First-principles data

r2SCAN predicts that an O atom (bonded to 2 In and 1 Zn; 3.05 Å from the defect) at an O vacancy holding two H (charge +2; as one H on metal and a hydroxyl; the missing O was bonded to 3 Zn; nearest metals Zn at 1.8 Å, Zn at 2.2 Å, Zn at 2.5 Å, Zn at 3.2 Å and In at 3.7 Å) in melt-quenched amorphous InGaZnO4 (quench rate 270 K/ps) (remark: not checked against measurements; a learned potential made the glass; without the cell's charged background, about 0.2 eV higher per unit of positive charge; with the core hole its sign may differ) has an initial-state O 1s binding-energy shift (relative to its element's mean in the defect-free film) of -0.14 eV and an initial-state O 1s binding-energy shift (relative to the same atom without the defect) of 0.09 eV.